DFT results

[HSE03] Pd4Se3S5 (P3m1) (remark: doubtful: it includes the strain energy of another functional's geometry): mixing energy relative to PdSe2 and PdS2 in the P-3m1 structure = 5.785 meV per atom
[rMS-RPBEl] Pd4SeS7 (P3m1) (remark: doubtful: it includes the strain energy of another functional's geometry): mixing energy relative to PdSe2 and PdS2 in the P-3m1 structure = 2.923 meV per atom